DFT results

At the r2SCAN+rVV10 level, the ZnTiO3 (0001)/Bi2Te3 (0001) interface shows a work of separation of 0.412 J/m2, a shortest film–substrate distance of 2.93 Å and an interface dipole potential of 0.655 eV.
At the r2SCAN+rVV10 level, the Pt (111)/InBi (001) interface, fit 2 shows a work of separation of 1.73 J/m2, a shortest film–substrate distance of 2.62 Å and a Φ(Pt) − Φ(InBi) of 1.36 eV.
According to r2SCAN+rVV10, the Sr2ZnN2 (001)/Ge (110) interface, fit 2 has a work of separation of 0.680 J/m2, a shortest film–substrate distance of 3.14 Å and an interface dipole potential of -2.76 eV.
According to r2SCAN+rVV10, the TiSi (210)/TaON (100) interface (remark: this method failed a lab check: work of separation) has a work of separation of 1.77 J/m2.
According to r2SCAN+rVV10, the ErMg (110)/GeS (001) interface (remark: this method failed a lab check: work of separation) has a work of separation of 2.14 J/m2.
According to r2SCAN+rVV10, Al3Sc(111) on MgO(110) (rock salt structure) (remark: this method failed a lab check: a work of adhesion's change between two substrates) has a work of separation of 1.76 J/m2, an adhesion work (no more than twice the surface energy of the metal) of 1.76 J/m2 and an equilibrium wetting angle θeq of 80.2 degrees.
According to r2SCAN+rVV10, the Ta (110)/rhombohedral Ga2O3 (01-12) interface, fit 2 (remark: this method failed a lab check: work of separation) has a work of separation of 3.34 J/m2.
At the r2SCAN+rVV10 level, the MoP (0001)/Sm (0001) interface shows a work of separation of 3.80 J/m2, a shortest film–substrate distance of 2.67 Å and a Φ(MoP) − Φ(Sm) of 2.50 eV.
At the r2SCAN+rVV10 level, Cmcm Al2TiO5(010) on F-43m GaSb(110) shows a work of separation of 0.438 J/m2, a shortest film–substrate distance of 1.95 Å and an interface dipole potential of 0.403 eV.
At the r2SCAN+rVV10 level, Fm-3m Rb2SnCl6(111) on F-43m BAs(111)B shows a work of separation of 0.666 J/m2, a shortest film–substrate distance of 1.86 Å and an interface dipole potential of -0.834 eV.
At the r2SCAN+rVV10 level, the IrO2 (100)/TiSi (001) interface shows a work of separation of 3.90 J/m2, a shortest film–substrate distance of 1.70 Å and a Φ(IrO2) − Φ(TiSi) of 2.31 eV.
According to r2SCAN+rVV10, Pnnm FeP2(010) on F-43m GaAs(110), fit 2 has a work of separation of 1.12 J/m2, a shortest film–substrate distance of 2.30 Å and an interface dipole potential of 0.250 eV.
According to r2SCAN+rVV10, the ZrGe (001)/hexagonal MoTe2 (0001) interface (remark: this method failed a lab check: work of separation) has a work of separation of 0.673 J/m2.
According to r2SCAN+rVV10, the CaCd2P2 (10-11)/Ba2TiO4 (001) interface has a work of separation of 0.902 J/m2, a shortest film–substrate distance of 2.25 Å and an interface dipole potential of 1.86 eV.
At the r2SCAN+rVV10 level, Fm-3m Rh2P(111) on C2/c GdNbO4(22-1) (remark: this method failed a lab check: work of separation) shows a work of separation of 1.10 J/m2.
According to r2SCAN+rVV10, the Ti2AlN (0001)/BaSiO3 (001) interface (remark: this method failed a lab check: work of separation) has a work of separation of 0.969 J/m2.
At the r2SCAN+rVV10 level, P42/mnm FeGa3(001) on F-43m CdS(100) shows a work of separation of 1.48 J/m2, a shortest film–substrate distance of 2.40 Å and an interface dipole potential of 0.0339 eV.
At the r2SCAN+rVV10 level, Pm-3m RuAl(110) on P-4m2 InGaAs2(100) [zincblende (110)] (remark: this method failed a lab check: work of separation) shows a work of separation of 2.28 J/m2.
At the r2SCAN+rVV10 level, the Mg2GeO4 (111)/Ba5Ta4O15 (0001) interface shows a work of separation of 2.45 J/m2, a shortest film–substrate distance of 1.92 Å and an interface dipole potential of 0.315 eV.
According to r2SCAN+rVV10, the MoP (10-10)/GaP (110) interface (remark: this method failed a lab check: work of separation) has a work of separation of 1.12 J/m2.
At the r2SCAN+rVV10 level, the NdOBr (001)/ZnSe2 (100) interface shows a work of separation of 0.203 J/m2, a shortest film–substrate distance of 3.42 Å and an interface dipole potential of -0.129 eV.
At the r2SCAN+rVV10 level, the Ti3Al (0001)/cubic ZrO2 (111) interface (remark: this method failed a lab check: work of separation) shows a work of separation of 2.55 J/m2.
At the r2SCAN+rVV10 level, the TaRu (101)/TiB2 (10-12) interface shows a work of separation of 4.51 J/m2, a shortest film–substrate distance of 2.10 Å and a Φ(TaRu) − Φ(TiB2) of -0.465 eV.
At the r2SCAN+rVV10 level, the NiPS3 (001)/MoSe2 (0001) interface shows a work of separation of 0.335 J/m2, a shortest film–substrate distance of 3.72 Å and an interface dipole potential of -0.126 eV.
According to r2SCAN+rVV10, the Ag3Sn (001)/Ag (100) interface, fit 3 has a work of separation of 1.87 J/m2, a shortest film–substrate distance of 2.76 Å and a Φ(Ag3Sn) − Φ(Ag) of 0.150 eV.
According to r2SCAN+rVV10, the CuS2 (100)/TiAl3 (001) interface has a work of separation of 3.08 J/m2, a shortest film–substrate distance of 2.26 Å and a Φ(CuS2) − Φ(TiAl3) of 0.965 eV.
According to r2SCAN+rVV10, the Co2MnSn (100)/GdSb (100) interface has a work of separation of 3.42 J/m2, a shortest film–substrate distance of 2.63 Å and a Φ(Co2MnSn) − Φ(GdSb) of 0.218 eV.
At the r2SCAN+rVV10 level, Fm-3m ScSe(100) on Fm-3m Pt(100) shows a work of separation of 3.75 J/m2, a shortest film–substrate distance of 2.76 Å and a Φ(ScSe) − Φ(Pt) of -2.86 eV.
According to r2SCAN+rVV10, Fm-3m Yb(110) on Pnma GdScO3(100) (remark: this method failed a lab check: work of separation) has a work of separation of 1.47 J/m2.
At the r2SCAN+rVV10 level, the Se (10-10)/hexagonal GaN (10-10) interface shows a work of separation of 0.648 J/m2, a shortest film–substrate distance of 1.88 Å and an interface dipole potential of 0.315 eV.
At the r2SCAN+rVV10 level, the Mo2N (101)/cubic BN (110) interface (remark: this method failed a lab check: work of separation) shows a work of separation of 2.53 J/m2.
According to r2SCAN+rVV10, the cubic SrZrO3 (100)/Bi2OS2 (001) interface has a work of separation of 1.00 J/m2, a shortest film–substrate distance of 2.84 Å and an interface dipole potential of -0.269 eV.